According to DFT (PBE), Sc2HfPt5 in No. 123 has a ρ_calc of 15.14 g/cc, an E_compound − E_competing phases of 105 meV atom⁻¹, a cohesive energy of 6.33 eV/atom and a N(EF) of 0.48 per eV per atom.